First-principles data

When CrKLaO4 (Cmcm) (Amm2 order with 78% unlike pairs) is calculated with CHGNet 0.3.0 (machine-learned potential) (remark: doubtful: it relaxed to a cell whose proportions differ from the given one's by over 8%), the highest Gamma-point phonon wavenumber of the calculated cell is 604.9 1/cm and the total-energy difference E − E(ordered I4mm) is 10.70 meV/atom.
When CKNSe (Pbcm) is calculated with LAK (remark: doubtful), the orientationally averaged effective hole mass (harmonic average) is 1.408 m_0.
When 1T-titanium diselenide (+1.6% biaxial strain in the (0001) plane) is calculated with r2SCAN+rVV10, the lowest ω_opt(Γ) (< 0 if imaginary) is 128.4 1/cm.
When a two-dimensional structure of ordered GeS0.5Se0.5 (-1% biaxial strain in its plane) is calculated with r2SCAN (remark: doubtful: it relaxed to a cell whose proportions differ from the given one's by over 8%; without LO-TO splitting), the top zone-centre optical mode is 344 1/cm.
When a sheet of AsGaSe2Te (+1.5% biaxial strain in its plane) is calculated with PBEsol (remark: doubtful), the E_vac − E_F is 5.41 eV.
When AlInGa2O6 (P-3m1) (-1% biaxial strain in the (0001) plane) is calculated with PBEsol+D3 (remark: doubtful), the orientationally averaged effective hole mass (harmonic average) is 1.607 m_0.
When AlB2N4Sc (P-42m) is calculated with PBE, the orientationally averaged effective hole mass (harmonic average) is 1.559 m_0, the isotropic shear modulus μ (Hill approximation) is 74.67 GPa, the VRH-averaged elastic modulus E is 201.6 GPa, the C11 is 297.1 GPa and the C12 is 188.7 GPa.
When Al6MoTi (C2/m) is calculated with EAM (force field) (remark: doubtful: it relaxed to a cell whose proportions differ from the given one's by over 8%), the lowest ω_opt(Γ) (< 0 if imaginary) is 76.03 1/cm.
We ran PBE on LuNaO6Ti2 (Amm2) (at 7.5 GPa) and found that its lattice parameter a is 7.636 Å, its lattice parameter b is 5.361 Å, its lattice parameter c is 5.480 Å, its density is 5.770 g cm⁻³, its average nearest-neighbor distance is 1.962 Å and its minimum first-shell coordination distance d_min of Na is 2.495 Å.
When a two-dimensional structure of ordered Sn0.5Ge0.5Se (+1% biaxial strain in its plane) is calculated with PBEsol+SOC (remark: doubtful), the electron affinity χ is 3.77 eV.
We ran r2SCAN on Y6ScAlN8 (R-3m) and found that its volume is 13.5 Å³ per atom.
When Cl6Cs2ScTl (Fm-3m) (+1.6% biaxial strain in the (001) plane, other dimensions held) is calculated with HSE06, the calculated min. direct gap is 4.700 eV.
When CdZnO2 (P3m1) is calculated with PBEsol, the volume is 13.8 Å³ per atom.
We ran PBEsol on silica (C2/c) (-2.25% biaxial strain in the (001) plane, other dimensions held) and found that its E(ε) − E(0) is 4.296 meV/atom and its direction-averaged in-plane stress σ_ip (positive for tension) is -2.431 GPa.
We ran PBE on La2YSc3O9 (P-3m1) and found that its m_e* is 0.72 m_0.
We ran rSCAN on Fe2O14P4Sr (P-1) (+3% biaxial strain in the (001) plane, other dimensions held) (remark: not the ground state; doubtful) and found that its orientationally averaged effective hole mass (harmonic average) is 1.913 m_0.